Simulation summary

When a neutral K vacancy (site 2 of 2) in K2ZnBr4 (space group P21/m) (28-atom cell, from the pure elements) is calculated with TM (remark: doubtful: it includes the strain energy of another functional's geometry), the formation energy is 4.76 eV.